Calculated properties

monoclinic LiU2PuS4 (space group P2/m) was studied in DFT (r2SCAN), where its density of states at the Fermi energy including spin-orbit interaction equals 0.72 per eV per atom.
Within r2SCAN+rVV10, monoclinic Y6Sb3As2Te (space group C2/m) is found to have a density of states at the Fermi energy including spin-orbit interaction of 0.18 per eV per atom.